Computed values

When gaseous HfCl4 (10 Pa in 100 Pa of N2) is calculated with ωB97M-V//PBE0-D3(BJ) (remark: not checked against measurements), the log10 of the equilibrium monomer fraction at 100 °C, per formula unit is 0.0, the log10 of the equilibrium monomer fraction at 200 °C, per formula unit is 0.0, the log10 of the equilibrium monomer fraction at 300 °C, per formula unit is 0.0 and the log10 of the equilibrium monomer fraction at 400 °C, per formula unit is 0.0.